- Y<sub>2</sub>Ag<sub>2</sub>Te<sub>3</sub>S in Cm, monoclinic: DFT-HSE06 calculated bandgap energy 1.1 eV
- K<sub>2</sub>CrH<sub>5</sub> in P4/mmm, tetragonal: DFT-r2SCAN mean Bader atomic volume of potassium 21.3 Å3, mean Bader atomic volume of chromium 11.2 Å3, mean Bader atomic volume of hydrogen 12.4 Å3
- Sr<sub>3</sub>Ga<sub>4</sub>Al<sub>7</sub> in C2/m, monoclinic: DFT-r2SCAN C44 49.2 GPa, C55 37.3 GPa, C66 42.3 GPa, C15 2.1 GPa, C25 1.3 GPa, C35 -2.1 GPa
- Ti<sub>4</sub>GeC<sub>2</sub>Bi in P-6m2, hexagonal: DFT-r2SCAN V<sub>zz</sub>(Ge) -21.5 ×10²¹ V/m², EFG asymmetry parameter η at the Ge site 0.00, absolute value of the nuclear quadrupole coupling constant of germanium 102 MHz, max. NQR freq. (Ge) 17.0 MHz, V<sub>zz</sub>(C) 0.22 ×10²¹ V/m², EFG asymmetry parameter η at the C site 0.00
- LaRhGa<sub>3</sub> in Cmcm, orthorhombic: DFT-r2SCAN C11 157 GPa, C12 66.2 GPa, C13 71.6 GPa, C22 173 GPa, C23 67.9 GPa, C33 158 GPa
- Mo<sub>6</sub>GaGe in Pm-3, cubic: DFT-r2SCAN volume-normalized absorption cross section of a small nanosphere in water (400–700 nm) 8.5 μm²/μm³, volume-normalized absorption cross section of a small nanosphere in water (700–1350 nm) 3.7 μm²/μm³
- Ac3Mg2VO9 in P-3m1: r2SCAN shifted to the HSE06 gap refractive index extrapolated to infinite wavelength 2.22, optical dielectric constant 4.95, refractive index at 589 nm 2.34, long-wavelength refractive-index anisotropy 0.027, double refraction for 589 nm light 0.042, optical absorption edge at 1 μm⁻¹ (direct transitions only) 2.74 eV
- ZrP<sub>2</sub>Se<sub>6</sub> in R3, rhombohedral: r2SCAN+rVV10 shifted to the HSE06 gap refractive index extrapolated to infinite wavelength 2.79, optical dielectric constant 7.79, refractive index at 589 nm 3.25, long-wavelength refractive-index anisotropy 0.323, double refraction for 589 nm light 0.436, optical absorption edge at 1 μm⁻¹ (direct transitions only) 2.32 eV